Calculated properties

| Crystal | Space group | System | Method | Remark | Formation energy [eV per atom] |
|---|---|---|---|---|---|
| ScSiIO6 | No. 149 | - | DFT-PBEsol | doubtful: two programs disagree under PBEsol | -1.74 |
| Y2Ni2Ga3 | No. 12 | - | SevenNet-l3i5 (machine-learned potential) | - | -0.61 |
| IrAuS4 | No. 10 | - | DFT-PBEsol | - | -0.33 |
| ScAgSnS4 | No. 74 | - | PET-OMat-S (machine-learned potential) | - | -0.88 |
| cubic perovskite CsMgF3 | - | initial space group P4/mbm | DFT-r2SCAN | - | -3.46 |
| ZrVSi2O7 | No. 5 | FM ordering | revTPSS | doubtful: it includes the strain energy of another functional's geometry | -2.76 |
| Mg2Zn2SSe2Te | No. 38 | - | DFT-PBEsol | - | -0.85 |
| Ti2NbMoS8 | Pmm2 | - | rev-vdW-DF2 | - | -1.22 |
| Pt2Ir3Al5 | No. 123 | - | mBEEF | doubtful: it includes the strain energy of another functional's geometry | -1.10 |
| AgAuS | No. 1 | P1 site ordering, fraction of unlike pairs = 62% | optB88-vdW | doubtful: it includes the strain energy of another functional's geometry | -0.03 |
| Fe6GaTl | P4/mmm | - | DFT-r2SCAN | - | 0.14 |
| PbSi4O9 | No. 188 | - | TM | - | -2.63 |
| Mn2Co4SiGe | No. 123 | - | DFT-PBEsol | - | -0.37 |
| Cd3Sn2S3Te2 | No. 160 | - | DFT-HSE06 | doubtful: it includes the strain energy of another functional's geometry | -0.38 |
| Ca2IrO4 | No. 139 | - | BEEF-vdW | - | -1.96 |
| C7H8N4O | P21 | - | r²SCAN+rVV10 | doubtful: it includes the strain energy of another functional's geometry | -0.18 |